PBE run on Co3Mo (Pm-3m), (111)-oriented surface, 6.1 Å thick layer (remark: doubtful: it includes the strain energy of another functional's geometry) finished: surface energy = 2.53 J m-2